Simulation summary

rhombohedral Ca₂Zr₇O₁₆ (R-3) / r2SCAN meta-GGA / me* in the ab plane: 6.6 m₀ / c-axis electron effective mass: 2.5 m₀
SrAgBiF6 (P42nm) / r2SCAN meta-GGA / me* in the ab plane: 1.8 m₀ / c-axis electron effective mass: 8.0 m₀
LaTaO4 (Pbca) / r2SCAN meta-GGA / conduction-band effective mass along b: 0.33 m₀ / me*[100]: 0.51 m₀
triclinic C₈H₅BrO₄ (P-1) / r2SCAN+rVV10 / conduction-band effective mass along b: 1.5 m₀ / electron effective mass at 16° from the c axis: 16 m₀ / CB effective mass me* at 11° from the a* direction: 27 m₀